Calculated properties

We ran PBE on HfTi2Ni3Sn3 (space group Imm2, orthorhombic) (remark: doubtful) and found that its conduction-band effective mass is 0.68 m₀.
We ran PBE on PdNiGe (space group P3m1, trigonal) and found that its D(E) averaged from about 0.2 eV below to about 0.2 eV above E_F is 0.507 states/eV per atom.
When the (101) surface plane of cooperite (platinum(II) sulfide) (d_slab = 9.2 Å) is calculated with PBEsol, the VBM depth below vacuum is 5.48 eV.
When the (010) surface of GaAl4AsSb4 (space group P1) (8.7 Å film) is calculated with PBE, the EA is 4.04 eV.
When a neutral O vacancy in ferroelectric LiTaO3 (space group R3c) (40-atom cell, from the pure elements) is calculated with WC (remark: doubtful: it includes the strain energy of another functional's geometry), the formation enthalpy is 6.90 eV.
When the (11-20) surface plane of brizziite (sodium antimonate) (d_slab = 10.7 Å) is calculated with LDA, the VBM depth below vacuum is 7.14 eV.
We ran PBE0@PBE on α-quartz SiO2 (space group P3221) and found that its computed energy band gap is 8.44 eV. Measurements on SiO2 (P3221) find a band gap of 9.0 eV (quartz, approximate).
We ran LDA on the (11-20) surface plane of In2NAs (space group R3m, rhombohedral) (d_slab = 7.7 Å) (remark: doubtful: it includes the strain energy of another functional's geometry) and found that its surface energy σ is 0.49 J/m².
We ran PBEsol on ordered Zn0.75Cd0.25O (space group Pm-3m, cubic) and found that its V/N is 10.7 Å³/atom.
When the (11-20) surface plane of GaInAsBi (space group P3m1, trigonal) (d_slab = 6.5 Å) is calculated with LDA, the VBM depth below vacuum is 4.92 eV.
We ran PBEsol on neutral Cu in an interstitial position in ordered Ge1.5Si1.5N4 (space group C2, monoclinic) (28-site supercell, all Δμ = 0 relative to the elemental phases) and found that its formation enthalpy is 6.19 eV.
We ran PBE on Ga2AlSb3 (space group P3m1, trigonal) and found that its ΔH_f is -0.16 eV/atom.